Calculated properties

1. AA-stacked bilayer MoS2 (parallel, AbA AbA), vertical pressure P_z = 4 GPa, site labels in bottom-up order, uppercase anions: HSE06-D3(BJ) on r²SCAN+rVV10 geometries (remark: not checked against measurements; sensitive to the layer spacing, which this method didn't relax) generalized stacking fault energy (enthalpy) relative to AbA BcB 248.99 meV per unit cell
2. AA-stacked bilayer WS2 (parallel, AbA AbA), vertical pressure P_z = 2 GPa, site labels in bottom-up order, uppercase anions: HSE06-D3(BJ) on r²SCAN+rVV10 geometries (remark: not checked against measurements; sensitive to the layer spacing, which this method didn't relax) generalized stacking fault energy (enthalpy) relative to AbA BcB 184.28 meV per unit cell